Calculated properties

| formula | system | theory | remark | result |
|---|---|---|---|---|
| CH3CH2OH(a) → CH2CH2OH(a) + H(a) on the Ir(111) surface with a preadsorbed chlorine density of 7.8 atoms/nm² | slab cell with a surface area of 1.03 nm² | RPBE//rev-vdW-DF2 | not checked against measurements; the layer rearranges into a higher form than its reference, and a lower one may exist; the search may have missed a lower arrangement of the layer | reaction energy relative to isolated adsorbed species, without coadsorbate interactions 1.45 eV |
| pristine Pt(111) surface | reaction W(CO)5* → W(CO)4* + CO* (further dissociation; following W(CO)6 → W(CO)5* + CO*; the grafted W is bonded to four Pt of the surface), in-plane supercell area 1.07 nm² | r²SCAN+rVV10 | not checked against measurements; its electronic state is in doubt | reaction energy 0.06 eV; E_rxn to the product, at the best site located -0.18 eV |